DFT-PBEsol predicts that a thin film exposing the (010) face of Cd1 F1 H1 O1 (thickness: approx. 11 Å, indexing: ordered cell) has an ionization energy of 6.87 eV.
DFT-PBEsol predicts that the (11$\bar{2}$0) surface of Hg1 P1 Sb1 [P3m1] (film thickness 3.8 Å) has an ionization energy of 4.66 eV.
revTPSS predicts that the (100) surface of K2ThAu2Te4 [C2/m] (8.1 Å film) has an ionization energy of 4.31 eV.
HISS gives the (110) surface of CdHgTe$_2$ (cadmium mercury telluride) [I$\bar{4}$2d] (film thickness 13.8 Å) an ionization energy of 5.73 eV.
HISS gives the (11-20) surface of corundum-type V2O3 [R-3c] (4.8 Å film) an ionization energy of 5.30 eV.
DFT (LDA) gives the (010) surface of Bi2 S2 Se1 [Immm] (film thickness 5.5 Å) an ionization energy of 5.55 eV.
DFT-PBEsol predicts that the (001) surface of K$_2$UO$_4$ (potassium uranium oxide) [I4/mmm] (film thickness 13.2 Å) has an ionization energy of 4.01 eV.
DFT-HSE06 predicts that the (100) surface of Br2 Cl2 Cs2 Pb1 [I4/mmm] (film thickness 11.2 Å) has an ionization energy of 5.99 eV.